First-principles data

formula; system; method; remark; Zn 2p core-level shift (CLS) from the mean Zn binding energy in the pristine film [eV]
amorphous In-Ga-Zn oxide (In:Ga:Zn = 1:3:6); "Zn atom (with a share of the trapped electrons; neighbours O at 1.95, 1.98 and 2.13 Å; nearest metal Zn at 2.42 Å; 4.72 Å from the defect) at interstitial H (charge -1; as a hydroxyl; nearest metals Zn at 2.6 Å, Zn at 2.7 Å, Zn at 2.9 Å, Ga at 3.0 Å and In at 3.2 Å)"; LAK ΔSCF on r2SCAN geometries; "not checked against measurements; a learned potential made the glass; it may ionize in a larger cell; metals trap two of the electrons, and in HSE06 such forms are almost never as stable as charge +1; without the cell's charged background, about 0.2 eV higher per unit of positive charge"; -0.63